C5H10ClN3 [P21/c] by r²SCAN+rVV10 => electron m* at 2° relative to the a axis 1.6 m0, me* along b 3.2 m0, electron effective mass along a direction 2° from the reciprocal axis c* 13 m0